First-principles data

According to r²SCAN+rVV10, a coherent epitaxial Al film on Pt(111) has a misfit strain ε$_m$ of the film, referenced to its own fcc (111) (tensile positive) of -1.6 %. At the r²SCAN+rVV10 level, a coherent epitaxial Ti film on Ir(111) shows an epitaxial strain vs. relaxed hcp (0001) of the film material (tension > 0) of -7.4 %. At the r²SCAN+rVV10 level, a coherent epitaxial Pd film on Ta(100) shows a misfit strain ε$_m$ of the film, referenced to its own fcc (100) (tensile positive) of 19.7 % and an epitaxial strain relative to bcc (100) at the same volume per atom (positive = tensile) of 6.7 %. At the r²SCAN+rVV10 level, a coherent epitaxial Nb film on Pt(110) shows a biaxial strain ε vs. fcc (110) at equal volume per atom (tensile > 0) of -5.4 %. According to r²SCAN+rVV10, pseudomorphic Nb on bare TiN(100) has an in-plane biaxial strain relative to the film's own bulk bcc (100) (positive = tensile) of -9.3 % and a biaxial strain ε vs. fcc (100) at equal volume per atom (tensile > 0) of 1.8 %. According to r²SCAN+rVV10, a coherent epitaxial Au film on Mg(0001) has a misfit strain ε$_m$ of the film, referenced to its own fcc (111) (tensile positive) of 9.6 %. According to r²SCAN+rVV10, a coherent epitaxial Zn film on Hf(0001) has an epitaxial strain vs. relaxed hcp (0001) of the film material (tension > 0) of 22.8 % and a biaxial strain ε vs. fcc (111) at equal volume per atom (tensile > 0) of 17.2 %. According to r²SCAN+rVV10, a coherent epitaxial Pb film on Mg(0001) has a misfit strain ε$_m$ of the film, referenced to its own fcc (111) (tensile positive) of -9.3 %. According to r²SCAN+rVV10, Re grown pseudomorphically on the clean TaC(100) surface has an epitaxial strain relative to bcc (100) at the same volume per atom (positive = tensile) of 2.3 %. At the r²SCAN+rVV10 level, a coherent epitaxial Pd film on Zr(0001) shows a misfit strain ε$_m$ of the film, referenced to its own fcc (111) (tensile positive) of 17.5 %. At the r²SCAN+rVV10 level, a coherent epitaxial Re film on Ta(100) shows an epitaxial strain relative to bcc (100) at the same volume per atom (positive = tensile) of 7.0 %. At the r²SCAN+rVV10 level, a coherent epitaxial Ru film on Nb(100) shows an epitaxial strain relative to bcc (100) at the same volume per atom (positive = tensile) of 10.1 %. At the r²SCAN+rVV10 level, a coherent epitaxial Rh film on Nb(100) shows a misfit strain ε$_m$ of the film, referenced to its own fcc (100) (tensile positive) of 23.0 % and an epitaxial strain relative to bcc (100) at the same volume per atom (positive = tensile) of 9.5 %. According to r²SCAN+rVV10, pseudomorphic Al on bare c-TaN(100) has a misfit strain ε$_m$ of the film, referenced to its own fcc (100) (tensile positive) of 10.0 % and an epitaxial strain relative to bcc (100) at the same volume per atom (positive = tensile) of -2.0 %. According to r²SCAN+rVV10, a coherent epitaxial Rh film on Ru(0001) has a misfit strain ε$_m$ of the film, referenced to its own fcc (111) (tensile positive) of 0.7 %. At the r²SCAN+rVV10 level, a coherent epitaxial Ta film on Rh(100) shows an in-plane biaxial strain relative to the film's own bulk bcc (100) (positive = tensile) of -18.7 % and a biaxial strain ε vs. fcc (100) at equal volume per atom (tensile > 0) of -8.7 %. According to r²SCAN+rVV10, pseudomorphic Ti on Al(100) has a biaxial strain ε vs. fcc (100) at equal volume per atom (tensile > 0) of -2.6 %. At the r²SCAN+rVV10 level, a coherent epitaxial Pd film on Ag(110) shows a misfit strain ε$_m$ of the film, referenced to its own fcc (110) (tensile positive) of 4.8 %. At the r²SCAN+rVV10 level, a coherent epitaxial Au film on Hf(0001) shows a misfit strain ε$_m$ of the film, referenced to its own fcc (111) (tensile positive) of 9.9 %. According to r²SCAN+rVV10, a coherent epitaxial Ir film on Au(100) has a misfit strain ε$_m$ of the film, referenced to its own fcc (100) (tensile positive) of 7.0 % and an epitaxial strain relative to bcc (100) at the same volume per atom (positive = tensile) of -4.7 %. At the r²SCAN+rVV10 level, a coherent epitaxial Pt film on W(100) shows a misfit strain ε$_m$ of the film, referenced to its own fcc (100) (tensile positive) of 13.9 % and an epitaxial strain relative to bcc (100) at the same volume per atom (positive = tensile) of 1.5 %. According to r²SCAN+rVV10, pseudomorphic Ta on Ir(110) has a biaxial strain ε vs. fcc (110) at equal volume per atom (tensile > 0) of -7.6 %. At the r²SCAN+rVV10 level, Zr grown pseudomorphically on the clean TaC(100) surface shows a biaxial strain ε vs. fcc (100) at equal volume per atom (tensile > 0) of -1.7 %. According to r²SCAN+rVV10, a coherent epitaxial Co film on Ir(111) has an epitaxial strain vs. relaxed hcp (0001) of the film material (tension > 0) of 10.0 %. At the r²SCAN+rVV10 level, a coherent epitaxial Ag film on Al(100) shows a misfit strain ε$_m$ of the film, referenced to its own fcc (100) (tensile positive) of -2.1 %. At the r²SCAN+rVV10 level, a coherent epitaxial W film on V(100) shows an in-plane biaxial strain relative to the film's own bulk bcc (100) (positive = tensile) of -5.9 %. At the r²SCAN+rVV10 level, an epitaxial Mg film lattice-matched in plane to bare Ti-terminated TiN(111) shows an epitaxial strain vs. relaxed hcp (0001) of the film material (tension > 0) of -6.0 %. At the r²SCAN+rVV10 level, a coherent epitaxial Rh film on Pd(110) shows a misfit strain ε$_m$ of the film, referenced to its own fcc (110) (tensile positive) of 2.7 %. According to r²SCAN+rVV10, a coherent epitaxial Pt film on Os(0001) has a misfit strain ε$_m$ of the film, referenced to its own fcc (111) (tensile positive) of -1.6 %. At the r²SCAN+rVV10 level, pseudomorphic Pd on W(100) shows a misfit strain ε$_m$ of the film, referenced to its own fcc (100) (tensile positive) of 14.9 % and an epitaxial strain relative to bcc (100) at the same volume per atom (positive = tensile) of 2.4 %. At the r²SCAN+rVV10 level, pseudomorphic Ru on bare TiC(100) shows an epitaxial strain relative to bcc (100) at the same volume per atom (positive = tensile) of 2.1 %. According to r²SCAN+rVV10, a coherent epitaxial Rh film on Hf(0001) has a misfit strain ε$_m$ of the film, referenced to its own fcc (111) (tensile positive) of 18.9 %.